DFT results

zinc-blende BeS (space group F-43m), (001) in-plane biaxial strain of +2%; PBEsol+D3(BJ); volume: 14.2 Å³ per atom
Zr2PbP (space group P63/mmc); r2SCAN meta-GGA; volume: 21.8 Å³ per atom